DFT results

r2SCAN meta-GGA run on Cu3VTe2Se2 (space group Cmm2), (021) surface, ending in 3 Cu over Se, from the bulk band edges finished: CBM depth below vacuum = 4.84 eV
r2SCAN with HSE06 band edges run on gallium(III) nitride, Ti substituting for Ga (remark: further charges may be stable) finished: unpaired-spin count for q = +1 = 0.00, unpaired-spin count for q = 0 = 1
r2SCAN with HSE06 band edges run on barium indium oxide (space group Ima2), vacancy on the O sublattice, 8c site (0.01, 0.75, 0.25) (remark: further charges may be stable) finished: no-phonon line energy for hole trapping by the defect in charge state +1 = 1.74 eV, reorganization energy for hole capture by the q = +1 defect = 0.55 eV, mean phonon energy of the q → q + 1 hole-capture transition with q = +1 = 45 meV, lower limit of the Huang-Rhys parameter for hole capture at q = +1 = 12.1, classical energy barrier for hole capture by multiphonon emission at charge +1 = 0.65 eV, peak emission energy E_em for hole capture at charge +1 (if radiative) = 1.19 eV
HSE06 hybrid DFT run on barium cadmium tantalate (space group P-3m1), Li substituting for Cd finished: transition level ε(+/-) measured from the VBM = 0.96 eV, transition level ε(+/-) measured down from the CBM = 4.14 eV
HSE06 hybrid DFT run on m-zirconium oxide, Ga substituting for Zr neighboring Al substituting for Zr finished: transition level ε(0/2-) measured from the VBM = 1.66 eV, transition level ε(0/2-) measured down from the CBM = 3.55 eV
r2SCAN+rVV10 run on K3Ta2S11 (space group C2/c), (001) slab, top layer S (out of KS2), then KS (out of KS2) and K, from the bulk band edges finished: ionization potential = 4.87 eV
r2SCAN+rVV10 with HSE06 band edges run on Al2Te5 (space group C2/m), As on Te's site, site 4i at 0.41 0 0.12, in the growth that favours it most finished: defect formation energy E^f for a mid-gap Fermi level = 0.42 eV
r2SCAN+rVV10 with HSE06 band edges run on Ca8AsP3I4 (space group R-3m), vacancy on the P sublattice, in the growth environment that most promotes this defect (remark: further charges may be stable) finished: defect formation energy E^f for a mid-gap Fermi level = -0.22 eV
HSE06 hybrid DFT run on Zn2VN3 (space group Cmc2_1), vacancy on the vanadium sublattice finished: transition level ε(3+/+) measured from the VBM = 1.06 eV, transition level ε(3+/+) measured down from the CBM = 1.29 eV
r2SCAN with HSE06 band edges run on MgSn2O3 (space group Pnma), antisite Mg on the Sn sublattice, 4c site at fractional coordinates (0.27, 0.25, 0.5), growth optimized for forming this defect (remark: further charges may be stable) finished: defect formation energy E^f for a mid-gap Fermi level = 1.04 eV
HSE06 hybrid DFT run on BaAgSb (space group P6_3/mmc), H interstitial defect finished: transition level ε(0/-) measured from the VBM = 0.00 eV, transition level ε(0/-) measured down from the CBM = 0.51 eV
r2SCAN+rVV10 run on Na2Se·5H2O (space group Cmcm) finished: single-layer electron affinity = 1.69 eV, out-of-plane distance between a layer's outermost nuclei = 5.06 Å, interlayer distance in the bulk crystal = 6.34 Å, closest interlayer contact distance = 2.38 Å
r2SCAN+rVV10 run on tin(II) sulfate (space group Pnma), (101) slab, top layer a half layer of Sn, then 2 O finished: vertical relaxation of surface tin (negative towards the centre of the slab) = -0.68 Å
r2SCAN+rVV10 with HSE06 band edges run on NaCl-type barium sulphide, Na substituting for Ba finished: photoluminescence linewidth at 300 K for recombination of a conduction-band electron with the defect in charge state 0 = 0.39 eV
HSE06 hybrid DFT run on indium gallium zinc oxide (space group P2/m), N substituting for O neighboring N substituting for O, atomically ordered alloy (remark: another spin is within 0.1 eV) finished: M_tot (q = +2) = 2 Bohr magnetons
r2SCAN with HSE06 band edges run on zinc-blende GaAs (space group F-43m), interstitial Ti (remark: further charges may be stable) finished: zero-phonon line (ZPL) for electron capture at q = +2 = 0.91 eV, relaxation energy E_rel (electron capture, initial charge +2) = 0.11 eV, mean phonon energy ħω for electron capture at q = +2 = 25 meV, lower-bound estimate of the Huang–Rhys parameter S for electron trapping in charge state +2 = 4.3, classical ΔE_b for nonradiative electron capture at charge +2 = 1.48 eV, emission peak energy for radiative electron capture in charge state +2 = 0.80 eV